Calculated properties

| compound | space group | system | method | remark | result |
|---|---|---|---|---|---|
| CSe2 | No. 136 | at a pressure of 3 GPa, P41212 starting geometry | MACE-MPA-0 (machine-learned potential) | doubtful: it includes the strain energy of another functional's geometry | enthalpy relative to the P42/mnm phase -7.77 meV/atom |
| PbTiAs2O8 | No. 12 | ε_biax = +3% in the (010) plane | MGGAC | doubtful | conduction-band effective mass 1.54 m_0 |